First-principles data

Compound, Symmetry, Theory, Result
L12 TiCo3, Pm-3m, r²SCAN, volume scaling exponent of the magnetic moment 1.17; bulk modulus of elasticity 200 GPa
CaPd3O4, Pm-3n, r²SCAN, palladium 4d occupation number per atom 8.6; barycentre of the filled part of the Pd 4d band referenced to the Fermi energy -3.10 eV; oxygen 2p occupation number per atom 5.0; barycentre of the filled part of the O 2p band referenced to the Fermi energy -4.85 eV
RbKUBr6, P-31c, r²SCAN+U, density of states effective mass for electrons 15 mₑ; CB effective density of states at 300 K 1.5e+21 cm⁻³; energy difference from the first conduction band to the next with the same spin 0.00 eV; energy offset to the CBM of the other spin channel 0.99 eV; effective hole mass 43 mₑ; m_dh* 17 mₑ
Pd3In2Sb, Cmcm, r²SCAN, mean Bader atomic volume of palladium 20.0 Å^3; mean Bader atomic volume of indium 19.6 Å^3; mean Bader atomic volume of antimony 22.3 Å^3
Ba2Pd6AuSb, C2/m, r²SCAN, barium 5p occupation number per atom 6.0; barycentre of the filled part of the Ba 5p band referenced to the Fermi energy -13.46 eV; palladium 4d occupation number per atom 9.5; barycentre of the filled part of the Pd 4d band referenced to the Fermi energy -2.54 eV; gold 5d occupation number per atom 9.7; barycentre of the filled part of the Au 5d band referenced to the Fermi energy -4.26 eV
Li3AtCl2, Imm2, HSE, computed band gap E_g 4.2 eV
YAg6Ga2, P4/mmm, r²SCAN, gallium 4p occupation number per atom 2.6; barycentre of the filled part of the Ga 4p band referenced to the Fermi energy -2.90 eV
SrMn2AsP, I4mm, r²SCAN, mean Mn spin magnetic moment including the spin polarization it induces 4.32 μB